Formula  Case  Theory  Remark  Result
P segregated to the coincidence interface between Mo(110) and Ti(0001)  solute coverage 1 atom per 1.05 nm², 15:14 coincidence cell, 0.4° rotation, Ti strained 1.4% and -0.6%  RPBE  the same calculation in r2SCAN missed its lab check; an idealized interface, with no sites tried inside the Ti; the partner has distorted; the host has moments that may be an artifact  free-surface minus interface segregation energy per solute atom (Rice-Wang, negative = embrittling), with the solute on the Ti fracture surface 0.24 eV
Br at the Cu(111)/TiN(111) coincidence interface with N-terminated TiN  0.66 nm² of interface per solute atom, surface cell ratio 4:3, relative rotation 30°, residual TiN strain -2.4% / -2.4%  RPBE  the same calculation in r2SCAN missed its lab check; an idealized interface, with no sites tried inside the TiN  free-surface minus interface segregation energy per solute atom (Rice-Wang, negative = embrittling), with the solute on the Cu fracture surface -3.43 eV
Ta impurity in the Σ17 (410)/[001] symmetrical tilt grain boundary of fcc Cu  Γ = 1/0.79 atoms/nm²  DFT-PBEsol  only its sign in r2SCAN was checked against measurements  Δ(2γ_int) per solute atom in the Rice-Wang model, solute at its most stable site on either fracture surface (negative = embrittling) 0.69 eV
Ru substituting for Co at the coincidence interface of Si-terminated CoSi2(111) with Si-terminated 3C-SiC(111)  one solute atom per 1.10 nm², matched at 9:13 surface cells, rotated by 13.9°, SiC strained by 1.5% and 1.5%  DFT-r2SCAN  this method missed its lab check; an idealized interface, with no sites tried inside the SiC  Rice-Wang change in cleavage work per impurity atom (negative when embrittling), impurity left on the CoSi₂ side of the cleaved interface 0.15 eV; change in Griffith work of interfacial separation due to the solute, per unit area, solute on the CoSi₂ free surface after cleavage 0.02 J/m^2
S substituting for Al at the coincidence interface of Al-terminated θ-CuAl2(001) with N-terminated WC-type TaN(0001)  one solute atom per 1.08 nm², matched at 3:15 surface cells, rotated by 15°, TaN strained by 0.1% and -3.7%  RPBE  the same calculation in r2SCAN missed its lab check; an idealized interface, with no sites tried inside the TaN; the fracture surfaces are metastable; may depend strongly on the coverage; the conductor would break within itself first  Rice-Wang change in cleavage work per impurity atom (negative when embrittling), impurity left on the CuAl₂ side of the cleaved interface -1.20 eV
interstitial B at the coincidence interface of Al-terminated θ-CuAl2(001) with Ti(0001)  solute coverage 1 atom per 1.08 nm², 3:15 coincidence cell, 15° rotation, Ti strained 0.1% and -3.6%  DFT-r2SCAN  this method missed its lab check; an idealized interface, with no sites tried inside the Ti; the partner has distorted; may depend strongly on the coverage; the host has moments that may be an artifact; the interface was relaxed in a higher electronic state; a lower, rearranged form isn't counted; the conductor would break within itself first; the fracture surfaces are metastable  Rice-Wang change in cleavage work per impurity atom (negative when embrittling), impurity left on the CuAl₂ side of the cleaved interface 2.09 eV; change in Griffith work of interfacial separation due to the solute, per unit area, solute on the CuAl₂ free surface after cleavage 0.31 J/m^2
Mo replacing Al at the coincidence-site interface joining the (110) face of NiAl to the (110) face of body-centred cubic Ta  solute coverage 1 atom per 0.70 nm², 2:3 coincidence cell, 0° rotation, Ta strained 0.1% and 0.1%  DFT-r2SCAN  this method missed its lab check; an idealized interface, with no sites tried inside the Ta; the conductor would break within itself first  free-surface minus interface segregation energy per solute atom (Rice-Wang, negative = embrittling), with the solute on the Ta fracture surface 2.03 eV; solute-induced change in work of separation, with the solute on the Ta side after fracture 0.47 J/m^2
Mn at the Σ13 (31-40) symmetric tilt grain boundary about [0001] in hcp Ru  Γ = 1/0.83 atoms/nm²  DFT-PBEsol  only its sign in r2SCAN was checked against measurements  Rice-Wang strengthening energy per solute atom (positive = strengthening, negative = embrittling), solute left at its as-cleaved site -0.40 eV